Computed values

Compound  Case  Method  Remark  Highest filled level relative to the wurtzite film's (aligned at the anions) [eV]  Lowest empty level relative to the wurtzite film's (aligned at the anions) [eV]
layered hexagonal GaN doped with 8.33 cat% Y, held flat  clamped to the wurtzite phase's (0001) plane at +1% biaxial strain, one quasi-random Ga44Y4N48 cell  HSE06 on r²SCAN+rVV10 geometries  not checked against measurements  0.36  0.22
layered hexagonal GaN doped with 16.7 cat% Y, held flat  clamped to the wurtzite phase's (0001) plane at +1% biaxial strain, one quasi-random Ga40Y8N48 cell  HSE06 on r²SCAN+rVV10 geometries  not checked against measurements  0.44  0.14
layered hexagonal AlN doped with 8.33 cat% Sc, held flat  clamped to the wurtzite phase's (0001) plane at 0% biaxial strain, one quasi-random Al44Sc4N48 cell  HSE06 on r²SCAN+rVV10 geometries  not checked against measurements  1.54  -0.09
Zn-Si co-doped h-BN-like AlN (8.33% Zn, 8.33% Si of cation sites), constrained to be planar  clamped to the wurtzite phase's (0001) plane at +3% biaxial strain, one quasi-random Al40Zn4Si4N48 cell  HSE06 on r²SCAN+rVV10 geometries  not checked against measurements  0.61  0.82
layered hexagonal AlN doped with 16.7 cat% Lu, held flat  clamped to the wurtzite phase's (0001) plane at +2% biaxial strain, one quasi-random Al40Lu8N48 cell  HSE06 on r²SCAN+rVV10 geometries  not checked against measurements  1.26  0.05
layered hexagonal AlN doped with 16.7 cat% Gd, held flat  clamped to the wurtzite phase's (0001) plane at -1% biaxial strain, one quasi-random Al40Gd8N48 cell  HSE06 on r²SCAN+rVV10 geometries  not checked against measurements; 4f levels left out  0.83  -0.26
layered hexagonal (held flat) AlN with Sc on 25% of the cation sites  clamped to the wurtzite phase's (0001) plane at +1% biaxial strain, one quasi-random Al36Sc12N48 cell  HSE06 on r²SCAN+rVV10 geometries  not checked against measurements  1.34  -0.43
layered hexagonal (held flat) ZnO with Mg on 33.3% of the cation sites  clamped to the wurtzite phase's (0001) plane at +2% biaxial strain, one quasi-random Zn32Mg16O48 cell  HSE06 on r²SCAN+rVV10 geometries  not checked against measurements  0.15  0.47